Simulation summary

ωB97M-V//r2SCAN+rVV10 predicts that the reaction SiH4(g) + H* → SiH3* + H2(g) (exchange with a surface group; the molecule's Si atom gives one of its own H atoms to the leaving group, and takes the surface's) at a surface Si atom on H-covered 4H-SiC(0001) (0.98 nm² cell) (remark: not checked against measurements; the path's product lies well above the lowest) has an overall reaction energy, from separated reactants to separated products of 1.85 eV, a ΔE_rxn from the separated reactants to the adsorbed products, prior to desorption of 1.80 eV and an E_des of the gaseous product of 0.05 eV.

r2SCAN+rVV10 predicts that the reaction Sn-O + NH3 → Sn-NH2 + H-O of one molecule with one Sn-O bond in SnO2 (amorphous) (mean of representative bonds, n = 3) (remark: this method missed its lab check on reaction energies; a learned potential made the glass; the search is unsure in glasses with a metal; at some sites the attacked bond doesn't fully break; at some sites it includes a lasting rearrangement of the glass) has an energy of the product minus that of the free molecule plus the empty glass of 1.96 eV.

rev-vdW-DF2 predicts that the reaction HCOOH* → HCO* + OH* on Mo(110) precovered with 3.6 PF3 per nm² (1.12 nm² cell) (remark: not checked against measurements) has a Δ_rE for separately adsorbed species of -1.53 eV.

rev-vdW-DF2 gives the reaction HfHCpCl* → HfHCl* + (Cp)* on Hf/N-terminated HfN(100) (remark: this method puts whole depositions too far uphill) a Δ_rE for separately adsorbed species of 0.89 eV.

RPBE//rev-vdW-DF2 gives the reaction Al(iPr-amd)I* → Al(iPr-amd)* + I* on Al-terminated Ni2Al3(10-11) (iPr-amd: N,N'-diisopropylacetamidinate) (remark: this method puts whole depositions too far uphill) a Δ_rE for separately adsorbed species of -0.07 eV.

rev-vdW-DF2 gives TiCl2* dissociation to TiCl* + Cl* on the Ti5Si3(0001) surface exposing both Si and Ti (remark: this method puts whole depositions too far uphill; the program warned about an electronic state) a Δ_rE for separately adsorbed species of -0.51 eV.

r2SCAN+rVV10//rev-vdW-DF2 gives the decomposition of surface-bound CH3CO to surface-bound CH2CO and hydrogen adatom on Pt(111) (remark: not checked against measurements) a Δ_rE for separately adsorbed species of -0.05 eV.

HSE06-D3(BJ)//r2SCAN+rVV10 predicts that the etch step (*N)2(*NH)Ti(NH2) + HCl(g) → (*N)2(*NH)TiCl + NH3(g) (HCl replacing NH2; Ti in place of the reacting Si atom) on β-Si3N4(0001) slab capped with 6.0 NH2/nm² and 6.0 NH/nm² (A_cell = 1.50 nm²) (remark: not checked against measurements) has an energy of the separated products relative to the separated reactants of -1.35 eV, a ΔE (separated reactants → adsorbed products) of -1.49 eV and a desorption energy of the gas-phase product of 0.15 eV.

rev-vdW-DF2 predicts that the reaction WO(C2H5)Cl3* → WO(C2H4)Cl3* + H* on W(110) (remark: this method puts whole depositions too far uphill) has a Δ_rE for separately adsorbed species of -0.84 eV.

HSE06-D3(BJ)//r2SCAN+rVV10 gives the ligand transfer F* + TiCl4 → Cl* + TiFCl3, which hands Cl to a top Ga atom (originally bonded to 3 F and 2 O; already with 2 Cl in place of as many F) on (010) surface of fluorinated β-Ga2O3, 11.6 F atoms/nm² (1.37 nm² slab cell) (remark: not checked against measurements; the ligand ends on another atom; the surface is metastable, as it has a lower form) a ΔE from the most strongly bound state found to the isolated products of 1.30 eV.

RPBE//rev-vdW-DF2 gives AlF_ads → Al_ads + F_ads on the (100) surface of rhodium (remark: this method puts whole depositions too far uphill) a Δ_rE for separately adsorbed species of 1.88 eV.

r2SCAN on r2SCAN+rVV10 geometries gives the reaction Hf-O + NH3 → Hf-NH2 + H-O of one molecule with one Hf-O bond in La2Hf2O7 (amorphous) (at one 1.99 Å bond picked for a low product, with the attacked Hf bonded to 5 O, and the leaving O to 2 Hf and 2 La at angles of 95°, 124° and 127° to the bond) (remark: the same calculation in r2SCAN+rVV10 missed its lab check on reaction energies; a learned potential made the glass; other bonds change too; the search is unsure in glasses with a metal; the attacked bond doesn't fully break) an energy of the product minus that of the free molecule plus the empty glass of 0.31 eV.

rev-vdW-DF2 on r2SCAN+rVV10 geometries gives the reaction Ga-O + HCl → Ga-Cl + H-O of one molecule with one Ga-O bond in InGaZnO4 (amorphous) (at one 1.91 Å bond selected for low transition-state and product energies, attacked Ga coordinated by 5 O, leaving O by 3 Ga, Ga–O–Ga angles of 125° and 131° to the breaking bond) (remark: the same calculation in r2SCAN+rVV10 missed its lab check on reaction energies; a learned potential made the glass; other bonds change too; the search is unsure in glasses with a metal; the molecule falls apart with no barrier; includes a lasting rearrangement of the glass) an energy of the product minus that of the free molecule plus the empty glass of -1.19 eV.

rev-vdW-DF2 gives the reaction SiH2Cl2* → SiHCl2* + H* on Si-terminated Mo3Si(110) precovered with 3.7 PF3 per nm² (slab cell with a surface area of 1.35 nm²) (remark: not checked against measurements; the layer rearranges into a higher form than its reference, and a lower one may exist; an adsorbed state may be short-lived) a Δ_rE for separately adsorbed species of -0.24 eV.

rev-vdW-DF2//r2SCAN+rVV10 predicts that the etch step *RuCl + *Cl → RuCl2(g) (the Ru is an adatom, and takes Cl from the terrace) on RuAl(110) surface carrying 4.0 Cl atoms per nm² on its terrace (1.00 nm² slab cell) (remark: not checked against measurements; its electronic state is in doubt; r2SCAN+rVV10's magnetism here may be an artefact; the product is barely a minimum) has a reaction energy to the adsorbed products, before desorption of 0.73 eV.

r2SCAN+rVV10//rev-vdW-DF2 gives Ta(CO)2* + CO* formation from Ta(CO)3* on the (10-11) plane of ε-TaN with a terminating N layer (remark: this method puts whole depositions too far uphill) a Δ_rE for separately adsorbed species of -0.18 eV.

r2SCAN+rVV10 predicts that the etch step (*Si)2(*SiH)SiH + Br(g) → (*Si)2(*SiH)Si• + HBr(g) (Br• taking H) on silicon (100) surface in the 2×1 reconstruction with one hydrogen atom at each end of every dimer (A_cell = 1.18 nm²) (remark: not checked against measurements; without the halogen atom's spin-orbit coupling) has an energy of the separated products relative to the separated reactants of -0.51 eV.

optB88-vdW//rev-vdW-DF2 gives the reaction SiI2N(CH3)2* → SiIN(CH3)2* + I* on Si/Ti-terminated C54-TiSi2(131) (axes a < b < c) (remark: not checked against measurements; an adsorbate has partly split; a bond is so stretched that an adsorbate may be little more than its pieces) a Δ_rE for separately adsorbed species of -1.30 eV.

PBE0-D3(BJ) on r2SCAN+rVV10 geometries predicts that the reaction Ge-Ge + H2 → Ge-H + H-Ge of one molecule with one Ge-Ge bond in GeSe (amorphous) (at one 2.65 Å bond selected for low transition-state energy, attacked Ge coordinated by 2 Se and 2 Ge, leaving Ge by 2 Se and 2 Ge, its other bonds at 92°, 114° and 116° to the breaking bond) (remark: the same calculation in r2SCAN+rVV10 missed its lab check on reaction energies; a learned potential made the glass) has an energy of the product minus that of the free molecule plus the empty glass of 0.66 eV.

rev-vdW-DF2 gives the ZrCl–Cl bond-breaking step ZrCl2* → ZrCl* + Cl* on Al-terminated D023-ZrAl3(110) (remark: this method puts whole depositions too far uphill) a Δ_rE for separately adsorbed species of 0.10 eV.

HSE06-D3(BJ)//r2SCAN+rVV10 predicts that the etch step (*Ge)2(*SiH)Ge• + ClF3(g) → (*Ge)2(*SiH)GeF + ClF2(g) (the dangling bond taking F from ClF3) on dimerized Si0.5Ge0.5(100)-(2×1) with all dimer atoms singly capped by hydrogen (A_cell = 1.22 nm²) (remark: not checked against measurements; a structure isn't fully relaxed; one random arrangement of the alloy; other bonds change too) has an energy of the separated products relative to the separated reactants of -2.72 eV and a desorption energy of the gas-phase product of 2.50 eV.

r2SCAN+rVV10//rev-vdW-DF2 gives the decomposition of surface-bound CHCCCHCHO to surface-bound CHCCCHCO and hydrogen adatom on Ir(100) (remark: not checked against measurements) a Δ_rE for separately adsorbed species of -0.33 eV.

HSE06-D3(BJ)//r2SCAN+rVV10 predicts that the reaction O-La(C5H5)2* + O3 → O-La(C5H5)(C5H5O3)* (oxidant's insertion; following O-H* + LaCp3 → O-La(C5H5)2* + CpH; the grafted La is bonded to two O and two OH of the surface) on hydroxylated α-cristobalite SiO2(101) with 4.9 single silanols per nm² (in-plane supercell area 1.63 nm²) (remark: not checked against measurements; other bonds change too) has a reaction energy with the separated reactants as the zero of energy, to the product of -0.84 eV.

HSE06-D3(BJ)//r2SCAN+rVV10 with a ωB97M-V cluster correction predicts that the etch step (*Ge)(*GeH)GeBr2 + HBr(g) → (*Ge)GeBr3 + *GeH2 (HBr breaking the Ge-Ge chain bond; once the site has reacted with 1 HBr) on slab of Ge(110) whose top-layer atoms are each capped with one H (A_cell = 1.36 nm²) (remark: not checked against measurements; other bonds change too) has a product energy minus the sum of the isolated reactant energies of 0.05 eV.

rev-vdW-DF2 on r2SCAN+rVV10 geometries predicts that the reaction Si-O + NH3 → Si-NH2 + H-O of one molecule with one Si-O bond in TiSi2O6 (amorphous) (attack at the Si of one SiO4 unit, 1.63 Å bond taken as typical, leaving O shared by 2 Si with a bridging angle of 126°) (remark: the same calculation in r2SCAN+rVV10 missed its lab check on reaction energies; a learned potential made the glass; other bonds change too; the search is unsure in glasses with a metal; counted from a lower form of the glass) has an energy of the product minus that of the free molecule plus the empty glass of 0.66 eV.

RPBE//rev-vdW-DF2 predicts that the cleavage of N(CH3)3* into CH3N(CH2)CH3* and H* on Al/Cu-terminated η2-CuAl(001) (setting with b shortest and a longest) (remark: not checked against measurements) has a Δ_rE for separately adsorbed species of 0.10 eV.

RPBE//rev-vdW-DF2 gives CNH2* → NH2* + C* on the (101) facet of θ-CuAl2, Al/Cu-terminated (remark: not checked against measurements; the surface itself rearranges) a Δ_rE for separately adsorbed species of -0.95 eV.

RPBE//r2SCAN+rVV10 predicts that the reaction OH* → O* + H* (ligand's decomposition on a metal; following H2O → OH* + H) on clean (0001) surface of Co (in-plane supercell area 0.84 nm²) (remark: not checked against measurements) has a ΔE_rxn of -0.06 eV.

optB88-vdW//rev-vdW-DF2 predicts that Si3H8* → SiH3SiHSiH3* + H* on Br-precovered, Si-terminated NbSi2(10-12) (6.5 Br/nm²) (slab cell with a surface area of 1.53 nm²) (remark: not checked against measurements; the surface itself rearranges; an adsorbed state may be short-lived; the layer rearranges into a higher form than its reference, and a lower one may exist) has a Δ_rE for separately adsorbed species of 0.29 eV.

HSE06-D3(BJ)//r2SCAN+rVV10 predicts that the ligand transfer F* + SiCl(CH3)3 → Cl* + SiF(CH3)3, which hands Cl to a top Mg atom (originally bonded to 5 F) on MgF2(110) (1.58 nm² cell) (remark: not checked against measurements; the ligand ends on another atom) has a ΔE from the most strongly bound state found to the isolated products of 1.42 eV.

RPBE//rev-vdW-DF2 gives the reaction HCN* → CN* + H* on Al/Ir-terminated IrAl(110) precovered with 15.6 Al per nm² (1.02 nm² cell) (remark: not checked against measurements; the surface itself rearranges) a Δ_rE for separately adsorbed species of 0.18 eV.

RPBE//rev-vdW-DF2 gives the reaction cyclo[C(CH3)(Si)CHCHCHCH]* → (MeCp)* + Si* on Si-terminated HfSi(210) (axes b < c < a) (remark: not checked against measurements) a Δ_rE for separately adsorbed species of -0.86 eV.